We ran r2SCAN on monoclinic LiU$_2$PuS$_4$ [P2/m] and found that its ρλ product along the least favorable axis is 335 ×10⁻¹⁶ Ω m².

We ran HSE06 on orthorhombic Ba$_2$CrSe$_4$ [Pnma] and found that its calculated bandgap is 1.1 eV.

We ran r²SCAN+rVV10 on monoclinic Ba$_2$GaGeN [P2$_1$/m] and found that its K$_0$ is 46 GPa.

When rhombohedral K$_4$ThPu$_3$Se$_8$ [R$\bar{3}$m] is calculated with r²SCAN+rVV10, the average QTAIM atomic volume of K is 21.5 Å^3, the average QTAIM atomic volume of Th is 22.3 Å^3, the average QTAIM atomic volume of Pu is 22.6 Å^3 and the average QTAIM atomic volume of Se is 38.8 Å^3.